Calculated properties

With DFT (r2SCAN), we obtain for SrCaNi2O4 (I4/mmm) (no spin) a formation energy per atom of -2.02 eV per atom. Calculations on monoclinic PtBa2SiO6 (P21, no. 4) with DFT (r2SCAN) yield a formation energy per atom of -2.37 eV per atom. With DFT (r2SCAN), we obtain for orthorhombic GaKH4 (Pnma, no. 62) a formation energy per atom of -0.26 eV per atom. Calculations on FeCrTe5 (P21/c) with r2SCAN+rVV10 yield a formation energy per atom of -0.17 eV per atom. Calculations on cubic IrRu3 (Pm-3m, no. 221) with DFT (r2SCAN) yield a formation energy per atom of 0.03 eV per atom. With r2SCAN+U, we obtain for monoclinic Ti3MgO4 (C2/m, no. 12) a formation energy per atom of -2.66 eV per atom. With r2SCAN+rVV10, we obtain for orthorhombic BiGaO5C (Pnma, no. 62) a formation energy per atom of -1.57 eV per atom. With DFT (r2SCAN), we obtain for rhombohedral V2Ga2S5 (R3m, no. 160) a formation energy per atom of -1.06 eV per atom. Calculations on ScWAs3 (Pbcm) with r2SCAN+rVV10 yield a formation energy per atom of -0.52 eV per atom. Calculations on tetragonal Zr2O2Te (I4/mmm, no. 139) with DFT (r2SCAN) yield a formation energy per atom of -2.54 eV per atom. With r2SCAN+rVV10, we obtain for Sc2Pd5Bi3 (P3m1) a formation energy per atom of -0.63 eV per atom. With DFT (r2SCAN), we obtain for Zn3TiN2 (Cm) (no spin) a formation energy per atom of -0.63 eV per atom. With r2SCAN+rVV10, we obtain for rhombohedral Co3AsP (R3m, no. 160) a formation energy per atom of -0.34 eV per atom. Calculations on monoclinic TaHf2C (C2, no. 5) with DFT (r2SCAN) yield a formation energy per atom of -0.54 eV per atom. With DFT (r2SCAN), we obtain for orthorhombic Ba2PF (Pnma, no. 62) a formation energy per atom of -2.29 eV per atom. With DFT (r2SCAN), we obtain for LaAlGe3 (R-3m) a formation energy per atom of -0.41 eV per atom. With r2SCAN+U, we obtain for triclinic NiCu3O4 (P-1, no. 2) a formation energy per atom of -0.91 eV per atom. With DFT (r2SCAN), we obtain for tetragonal Sr2C (P4/mmm, no. 123) a formation energy per atom of -0.03 eV per atom. Calculations on orthorhombic ScBeON (Pca21, no. 29) with DFT (r2SCAN) yield a formation energy per atom of -2.48 eV per atom. Calculations on monoclinic Cr2SiBi (C2/m, no. 12) with r2SCAN+rVV10 yield a formation energy per atom of -0.05 eV per atom. With DFT (r2SCAN), we obtain for orthorhombic BiLi5O (P212121, no. 19) a formation energy per atom of -1.18 eV per atom. With r2SCAN+rVV10, we obtain for rhombohedral Sb4S3 (R-3m, no. 166) a formation energy per atom of -0.15 eV per atom. With DFT (r2SCAN), we obtain for orthorhombic Ti4HfAs3 (Pnma, no. 62) a formation energy per atom of -0.98 eV per atom. Calculations on orthorhombic YLaC2 (Pmn21, no. 31) with DFT (r2SCAN) yield a formation energy per atom of -0.32 eV per atom. Calculations on cubic Si5C2F12 (P-43m, no. 215) with rev-vdW-DF2 yield a formation energy per atom of -2.53 eV per atom. With r2SCAN+U, we obtain for monoclinic Cr3KO8 (P21/c, no. 14) a formation energy per atom of -1.91 eV per atom. Calculations on Co2BPSe6 (P1) with r2SCAN+rVV10 yield a formation energy per atom of -0.16 eV per atom. Calculations on rhombohedral MnCoS2 (R3m, no. 160) with DFT (r2SCAN) yield a formation energy per atom of -0.79 eV per atom. With r2SCAN+U, we obtain for cubic CuLiO2 (Fd-3m, no. 227) a formation energy per atom of -1.25 eV per atom. With DFT (r2SCAN), we obtain for monoclinic Si3O4 (P2, no. 3) a formation energy per atom of -2.55 eV per atom. Calculations on rhombohedral SnCoBi2O6 (R3, no. 146) with r2SCAN+U+rVV10 yield a formation energy per atom of -1.51 eV per atom. With DFT (r2SCAN), we obtain for Zn3GaN3 (P2/m) a formation energy per atom of -0.17 eV per atom.